Calculated properties

Within rev-vdW-DF2, the band of the twist of SiH2 bonded to Cl and Si (one mode per cell) at the reacting site after the step SiH2Cl2(g) → SiH2Cl* + Cl* (at two neighbouring top atoms (bare Si and bare Si)) on H/Si(111) (H-capped everywhere but the reacting site) (1.2 nm² cell) (remark: not checked against measurements; the product may have lower forms) is found to have an absolute IR intensity A per cell (E-field perpendicular to the surface) of 0.4 km/mol. The complex formed by tin incorporated on the hafnium sublattice and sulfur incorporated on the oxygen sublattice in baddeleyite-type HfO2 (charge +1, spin 1/2, on the O site with 3 Hf at a mean 2.08 Å, about C1 symmetry, nucleus: S with 1 Sn at 2.33 Å, 2 O at 2.37 to 2.61 Å and 3 Hf at 2.48 to 2.88 Å, part of the defect and with the most spin) was studied in DD-PBE0 on HSE06 geometries (remark: this charge is never the stable one; the isotropic part lacks core polarization), where its isotropic component of the sulfur-33 hyperfine interaction equals 26.1 MHz and its dipolar part T of the ³³S hyperfine tensor (A∥ = A_iso + 2T) equals 50.9 MHz. Within DD-RSH-CAM, interstitial P in orthorhombic Sb2Se3 (Pnma) (remark: this charge state isn't settled) is found to have a closest phosphorus–selenium distance, charge state +3 of 2.21 Å, a closest phosphorus–selenium distance, charge state +1 of 2.25 Å, a closest phosphorus–selenium distance, charge state -1 of 2.19 Å and a closest phosphorus–selenium distance, charge state -3 of 2.30 Å. An H atom (of a hydroxyl; nearest O at 1.022 and 1.58 Å; its O has In at 2.11 Å (which has 6 O), In at 2.24 Å (6 O), In at 2.40 Å (5 O)) at interstitial H (charge -1; as a hydroxyl; nearest metals In at 2.4 Å, In at 2.5 Å, In at 2.7 Å, In at 2.9 Å and In at 2.9 Å) in amorphous In2O3 (a-In2O3) was studied in LAK on r2SCAN geometries (remark: such values missed their lab check, which had only other elements; a learned potential made the glass; it may ionize in a larger cell; metals trap two of the electrons, and in HSE06 such forms are almost never as stable as charge +1; includes a lasting rearrangement of the glass), where its ²H quadrupolar coupling constant (C_Q) equals 0.142 MHz and its asymmetry parameter η of the electric field gradient tensor equals 0.16. Within PBEsol, the band of the symmetric Mo-O stretch of O bonded to La and Mo (one mode per cell) at the reacting site after the step MoO2Cl2 → MoO2Cl* + Cl* on bare hexagonal La2O3(0001) (1.2 nm² cell) (remark: such values missed their lab check in r2SCAN+rVV10; the product may have lower forms) is found to have a vibrational frequency in the harmonic approximation of 853 1/cm. Within B3LYP-D4/C-PCM, the first transition state in the aqueous oxidation of the Si-Si bond of SiH2-Si on an edge of a ten-atom cage cut from silicon and capped with H, as on a (100) face (a cluster model of silicon) by H2O2 with NH3 (3 further explicit waters, etchant at 1 mol/L, its parts already together, multistep oxidation; at this point: Si-O forms) is found to have a Si–Si distance to the leaving group of 2.402 Å, an imaginary frequency magnitude of 103 1/cm, an interatomic distance r(Si-O) for the developing bond of 2.352 Å and an attack angle relative to the bond to the leaving group of 175 °. Within PBEsol, La–Y co-doped polar o-phase HfO2 (Pca2_1) with La on 3.12% and Y on 3.12% of cation sites, compensated by vacancies on 1.56% of O sites (stress-free, one quasi-random Hf30LaYO63 cell, uniform polarization reversal through the tetragonal structure) (remark: not checked against measurements; the tetragonal structure is distorted) is found to have a ferroelectric switching barrier of 63.1 meV per formula unit, an E_reversed − E_initial (dopants fixed in place) of 27.7 meV per formula unit and a c-axis spontaneous polarization, half the polarization change on switching of 49.0 μC/cm². Brittle cleavage parallel to the (111) crystallographic plane of tetragonal CuAu (P4/mmm) (L10 structure, cut between atomic planes 2.23 Å apart, with Cu and Au outermost on both sides) was studied in r²SCAN, where its bonds cut per unit area of the cleavage plane equals 46.1 per nm² and its longitudinal stiffness coefficient C_nnnn along the plane normal n equals 220 GPa. the gas-phase reaction AlCl3 + PH3 → Al(PH2)Cl2 + HCl was studied in ωB97X-D3(BJ), where its entropy change of the reaction at 298 K and 1 bar equals 13.1 J/(mol K) and its zero-point vibrational energy contribution to the heat of reaction equals -3.5 kJ/mol. The Zn-Cl complex formed by replacing two Cu atoms with one Zn and one Cl in cubic Cu (Fm-3m) (108-site supercell) was studied in r²SCAN, where its Zn–Cl interatomic distance (most energetically favourable geometry identified) equals 5.13 Å. the reaction Pt(CH3)2(CO)2* → Pt(CH3)(CO)2* + CH3* on Si-terminated PtSi(011) (axes b < a < c) precovered with 15.8 Si per nm² (1.58 nm² cell) was studied in RPBE//rev-vdW-DF2 (remark: the surface itself rearranges; the barrier may be too high, as the path starts above the reactants' lowest state; the search may have missed a lower arrangement of the layer), where its activation energy from the adsorbed reactant equals 0.81 eV. a bilayer of BiTeCl (Te-Bi-Cl from the bottom) in AbC BcA stacking (sites lettered from the bottom, anions in capitals) was studied in LDA (remark: not checked against measurements), where its stacking energy relative to AbC AbC equals 6.29 meV per unit cell, its interlayer gap Δz between the interfacial atomic planes equals 2.869 Å, its Δφ (electrostatic potential in vacuum, above minus below) equals -1636.1 mV, its interlayer shear phonon frequency with the layers treated as rigid equals 13.5 1/cm and its rigid-layer compressional mode frequency equals 25.0 1/cm. An H atom (neighbours In at 1.86 Å (which has 3 O); nearest O at 2.61 and 2.70 Å) at an O vacancy holding two H (charge 0; as two H on metals; the missing O was bonded to 3 In; nearest metals In at 1.8 Å, In at 2.2 Å, In at 2.3 Å, In at 3.1 Å and In at 3.3 Å) in amorphous indium-zinc oxide (5:1 In:Zn) was studied in HSE06 on r2SCAN geometries (remark: such values missed their lab check, which had only other elements; a learned potential made the glass; includes a lasting rearrangement of the glass), where its ²H quadrupolar coupling constant (C_Q) equals 0.038 MHz and its asymmetry parameter η of the electric field gradient tensor equals 0.26. Cu diffusion along the Σ5 (310)[001] symmetric tilt grain boundary in fcc Rh was studied in r²SCAN (remark: this method missed its lab check; may depend on the cell's width), where its activation enthalpy of diffusion in the [001] direction, including any defect formation enthalpy equals 1.97 eV, its activation enthalpy of diffusion in the [1-30] direction, including any defect formation enthalpy equals 1.44 eV, its change in diffusion activation energy from bulk to boundary (direction of lowest activation energy) equals -2.00 eV and its Qgb,min − Q_bulk + E_seg equals -2.16 eV. Within HSE06, palladium incorporated on the gallium sublattice in wurtzite GaN (charge 0, spin 3/2, about C3v symmetry, nucleus: N with 3 Ga at 1.93 to 1.94 Å and 1 Pd at 2.09 Å, 2.09 Å from the atom with the most spin, mean of 4 alike) is found to have a smallest-magnitude principal value of the ¹⁴N hyperfine tensor of 7.00 MHz, a nitrogen-14 hyperfine interaction tensor eigenvalue with the middle absolute value of 7.31 MHz, a largest-magnitude principal value of the ¹⁴N hyperfine tensor of 19.9 MHz and a core-polarization contribution to the ¹⁴N isotropic hyperfine coupling constant of -5.46 MHz. Within RPBE on r2SCAN geometries, Pt on C's site in ZrC (Fm-3m) (remark: not checked against measurements) is found to have a Pt impurity formation energy, referenced to bulk Pt and diamond of 3.23 eV. Within LAK on r2SCAN geometries, β-Ga2O3 (C2/m) with Pb on 8.33% of the Ga sites (3.2×10²¹ cm⁻³) (periodic array of neutral dopants, site beside 6 O, at the undoped r2SCAN lattice, site symmetry m, no spin-orbit coupling) (remark: not checked against measurements; its carriers are neither clearly free nor bound; the conduction band edge is ill-defined) is found to have an energy shift upon doping of the lowest majority-spin level of the split conduction band minimum of -1.637 eV, a share of spectral weight held by the lowest level resulting from the splitting of the majority-spin CBM of 52 %, a dopant-induced energy shift of the second-lowest level arising from conduction-band-edge splitting in the majority-spin channel of 0.993 eV and a w2 of the split conduction band minimum (majority spin) of 45 %. An O atom (bonded to 2 In and 1 Ga; 3.78 Å from the defect) at an O vacancy (charge +2; the missing O was bonded to 2 In and 1 Ga; nearest metals In at 2.2 Å, In at 2.3 Å, Ga at 2.8 Å, Ga at 3.3 Å and Ga at 3.5 Å) in amorphous In-Ga oxide (In:Ga = 1:2) was studied in r²SCAN (remark: not checked against measurements; a learned potential made the glass; includes a lasting rearrangement of the glass; without the cell's charged background, about 0.2 eV higher per unit of positive charge; with the core hole its sign may differ), where its O 1s binding energy shift without final-state effects, relative to the O average in the defect-free film equals -0.57 eV and its O 1s binding energy shift without final-state effects, relative to the same atom in the absence of the defect equals 0.06 eV. Within harmonic transition-state theory on RPBE//rev-vdW-DF2, the reaction MoO2(acac)2* → MoO(acac)2* + O* on Mo(321) precovered with 5.4 CO per nm² (1.67 nm² cell, acac: acetylacetonate) (remark: the surface itself rearranges; the layer rearranges into a higher form than its reference, and a lower one may exist; may be too fast, as any rise to the separated fragments isn't counted) is found to have a log10 of the rate constant of the forward reaction in s⁻¹ at 200 °C of 9.9, a log10 of the rate constant of the forward reaction in s⁻¹ at 300 °C of 10.6, a log10 of the rate constant of the forward reaction in s⁻¹ at 400 °C of 11.1 and a log10 of the unblocked reaction probability per gas-surface encounter at 300 °C (no blocking by the layer) of -1.3. Within ωB97M-V/SMD//B3LYP-D4, H3PO4-mediated Si–Ge bond hydrolysis in SiH3–GeH3 (SiGe cluster model) in water (3 further explicit waters, etchant at 1 mol/L, direct path with no adduct) (remark: this method missed its lab check; in ωB97M-V/SMD it lies below a neighboring minimum, so is no barrier from that side) is found to have a relative Gibbs energy of TS2 (2 H transfers, 25 °C, separated reactants = 0) of 108.1 kJ/mol. The complex formed by a hydrogen interstitial and the zinc vacancy in wurtzite ZnO (P63mc) (net spin 2 μB at charge +1 and 1 μB at charge 0) was studied in HISS (remark: from an extrapolated curve; such barriers missed their lab check, and real ones can be far lower), where its classical activation energy for electron capture at charge +1, from the CC diagram equals 0.51 eV. An O atom (bonded to 3 In at 2.05 to 2.17 Å) in amorphous In-Ga oxide (In:Ga = 2:1) (defect-free, quenched sample 6) was studied in LAK on r2SCAN geometries (remark: such values missed their lab check; a learned potential made the glass), where its oxygen-17 quadrupolar coupling C_Q equals 3.30 MHz. the short-circuited Mo(110)/Pca2_1-Hf0.5Zr0.5O2(001)/Mo(110) heterostructure (8 cation planes thick, ordered alloy, bcc Mo strained to fit the film, abrupt single-domain model, polarization counted from cubic fluorite, with Zr in place of all the outermost cations at its top interface, polarized toward the top interface) was studied in LDA on r2SCAN+rVV10 geometries (remark: the same calculation in HSE06 missed its lab check), where its electron barrier Φe at the interface with negative bound polarization charge equals 1.35 eV, its Schottky barrier for electrons ΦBn (P toward the contact) equals 1.85 eV, its hole Schottky barrier height with polarization pointing away from the interface equals 2.65 eV and its φBp at the interface where P points from the film into the electrode equals 2.15 eV. polar orthorhombic (Pca21) ZrO2 with In on 6.25% of the cation sites and compensating vacancies on 1.56% of the O sites (clamped to the polar phase's (001) plane at -2% biaxial strain, in its own lowest orientation, one quasi-random Zr30In2O63 cell) was studied in PBEsol (remark: not checked against measurements), where its smallest pseudocubic lattice constant equals 4.959 Å, its intermediate pseudocubic lattice parameter equals 5.152 Å and its longest pseudocubic lattice constant equals 5.281 Å.